Simulation summary

compound  space group  system  method  result
stibioclaudetite (SbAsO3)  P21/c  (010) surface  r²SCAN+rVV10  surface energy 0.20 J/m²
GaN$_2$Y$_3$  No. 194  -  r2SCAN meta-GGA  shear modulus G 75 GPa; Young's modulus E 183 GPa
BaNb$_6$S$_8$  No. 174  -  anisotropic Eliashberg theory in r²SCAN  anisotropic Eliashberg T$_c$ (r2SCAN) 0.0 K
C$_4$Cr$_5$N  No. 38  (010)-oriented surface, non-spin-polarized  r2SCAN meta-GGA  surface energy 3.67 J/m²
Ag$_4$Ni$_2$O$_7$Te  No. 5  temperature: 300  Boltzmann equation in PET-OMat, on a structure that the potential relaxed and DFT didn't  direction-averaged lattice thermal conductivity at 300 K from the phonon BTE with a machine-learning interatomic potential 1.63 W/m-K; maximum directional lattice thermal conductivity κ$_{lat}$ at T = 300 K (BTE with MLIP force constants) 2.29 W/m-K; smallest principal value of the MLIP-based BTE lattice thermal conductivity tensor at 300 K 0.49 W/m-K; lattice thermal conductivity anisotropy ratio κ$_{max}$/κ$_{min}$ at 300 K (BTE, machine-learned potential) 4.65; average lattice thermal conductivity without isotope scattering at 300 K from the Boltzmann transport equation with a machine-learned interatomic potential 1.66 W/m-K; mean relative phonon linewidth at 300 K (BTE, machine-learning potential) 3.98 %
Co$_{16}$Pt$_{13}$  No. 217  -  r2SCAN meta-GGA  mass density 15.13 g cm⁻³; energy above the convex hull of competing phases 81 meV atom⁻¹; E$_{coh}$ 5.21 eV per atom; density of states at the Fermi energy 0.80 per eV per atom
Mg$_{23}$NaSr$_6$  No. 225  (331)-oriented surface  r2SCAN meta-GGA  surface energy 0.65 J/m²
HgSe2  Pa-3  -  HSE06 hybrid DFT  calculated minimum direct band gap 0.23 eV; calculated fundamental gap including spin–orbit effects 0.11 eV
GeLi$_2$MgTe$_4$  No. 82  -  r²SCAN+rVV10  bulk modulus B$_0$ 28 GPa
AlAsSeZn  No. 156  temperature: 300, grain: 20  Boltzmann equation in the hybrid HSE06  mean phonon thermal conductivity at 300 K from Boltzmann transport with the HSE06 hybrid functional 18.45 W/m-K; min. principal κ$_L$ (300 K, BTE, HSE06) 16.93 W/m-K; lattice thermal conductivity anisotropy ratio κ$_{max}$/κ$_{min}$ at 300 K (BTE, HSE06) 1.13; average fractional linewidth Γ/ω at T = 300 K from the HSE06 phonon BTE 0.71 %; ratio of coherences' conductivity κ$_C$ to total lattice thermal conductivity at 300 K (Boltzmann equation, HSE06) 0.22 %; HSE06 mean lattice thermal conductivity κ$_{lat}$ at 300 K including boundary scattering in 20 nm grains 4.22 W/m-K
AgO  No. 84  -  r2SCAN meta-GGA  bulk modulus B$_0$ 116 GPa
CsF$_2$GaO  No. 57  (010)-oriented surface  r2SCAN meta-GGA  ionization energy 6.27 eV
Re4PS8Br2  P-1  -  r²SCAN+rVV10  magnetic moment 0.00 μB per atom
Nb2V2O5  C2/m  -  r²SCAN+U  mean atomic volume 11.2 Å3/atom
Be2PH  P21/m  element: P  an NMR calculation (GIPAW in r²SCAN-L)  max. ³¹P CSA span Ω 295 ppm
In$_5$RbSe$_8$  No. 12  non-spin-polarized  r2SCAN meta-GGA  E$_{form}$ -0.78 eV per atom